First-principles data

According to PBE0@PBE, Y2TaNbO8 [P2] has a theoretical E_gap of 6.29 eV. According to GGA-PBE, the (10-10) surface of CoNiAs2 [P-3m1] (9.4 Å thick) has a theoretical E_gap of 0.00 eV. At the HSE06@PBE level, a thin film exposing the (010) face of disilicon dinitride oxide (approx. thickness 8 Å, P instead of the outermost N) shows a theoretical E_gap of 2.40 eV. According to HSE06@PBE, Hf2N2O [Cm] has a theoretical E_gap of 3.09 eV.